DFT results

[TPSS] Ge7C (space group P3m1), neutral C_Ge (site 3 of 7), 32-atom supercell, C-rich conditions (remark: doubtful: it includes the strain energy of another functional's geometry): formation energy = 1.85 eV
[r²SCAN] zinc-blende GaBi (space group F-43m), neutral Ga-on-Bi antisite, 32-atom cell, Ga-rich: formation energy = 0.50 eV